Computed values

Crystal  Case  Theory  Remark  Result
O_i in a stack of amorphous HfO2 between W(110) electrodes at 6.2 excess O per square nanometre  3.4 Å inside the electrode from interface 1, 8.8×10¹³ per cm²  hybrid DFT (HSE06)  one site in one model  qB(O), the net Bader charge -1.37 e
2H-WSe2  oxygen interstitial defect  r2SCAN+rVV10  -  net atomic charge of O from Bader analysis, defect charge state 0 -1.19 e
fluorite CaF2  oxygen atom occupying a fluorine lattice site  DFT (r2SCAN)  -  net atomic charge of O from Bader analysis, defect charge state +2 -0.03 e; net atomic charge of O from Bader analysis, defect charge state +1 -0.25 e; net atomic charge of O from Bader analysis, defect charge state 0 -0.83 e; net atomic charge of O from Bader analysis, defect charge state -1 -1.46 e